dimerized Si(100) (2×1) with a monolayer of H, one on each dimer atom, C atom (in C2H5; bonded to 3 H and C) of reacted C2H4 (turned into C2H5 (with H from the slab, on Si)), coverage 0.85 per nm²
functional: HSE06 ΔSCF on r2SCAN+rVV10 geometries
remark: not checked against measurements; other products may be lower
C 1s core-level shift with respect to C bound to 2 H and another C in gaseous C2H4: -1.51 eV